Computed values

Ti₂Si₃S in Cmcm, #63 by DFT (r2SCAN) -> average volume per atom 14.6 Å^3/atom
BeCN₂ in P1̄, #2 by hybrid DFT (HSE06) -> calculated direct band gap 3.85 eV
Hf-Pd compound HfPd₃ in I4/mmm, #139 by DFT (r2SCAN) -> density 12.99 g/cm3, energy relative to the most stable decomposition products 72 meV per atom, cohesive energy (E_coh) 5.47 eV atom⁻¹, DOS at the Fermi level 0.34 per eV per atom
VSbO₅ in C2/c, #15 by r²SCAN, harmonic -> r2SCAN wavenumber of the lowest Γ-point optical phonon (negative when imaginary) 26 1/cm, highest optical phonon frequency at the Gamma point calculated with r2SCAN without LO/TO splitting 961 1/cm, ω_min at cell-doubling q-points (r2SCAN, negative if imaginary) 46 1/cm, r2SCAN most negative phonon frequency (0 if no imaginary modes) 0 1/cm, phonon cutoff frequency from r2SCAN 1003 1/cm, r²SCAN mean phonon frequency 416 1/cm